Simulation summary

compound; symmetry; method; absorption cross section per unit volume of a small sphere in water from 400 to 700 nm [μm²/μm³]; absorption cross section per unit volume of a small sphere in water from 700 to 1350 nm [μm²/μm³]
GaMnRu2; P4/mmm, tetragonal; r2SCAN; 11; 3.6
Pd2RuLa8C; P2/m, monoclinic; r2SCAN; 19; 6.4